Compound; Space group; Method; Valence-band effective DOS at 300 K [cm^-3]; VB1–VB2 splitting in the spin channel of the VBM [eV]; ΔE to VB top of opposite spin [eV]
RbNa(O2)2; P-1; r²SCAN; 1.1e+21; 0.01; 0.49
Ca2LaMoO6; P21/c, No. 14; r2SCAN+U; 5.8e+19; 0.06; 1.60
Bi4(BO3)4(O2); P-1, No. 2; r²SCAN; 8.2e+19; 0.03; 0.03
KVO(PO4) (potassium vanadyl phosphate); Pna21, No. 33; r2SCAN+U; 2.8e+20; 0.00; 1.39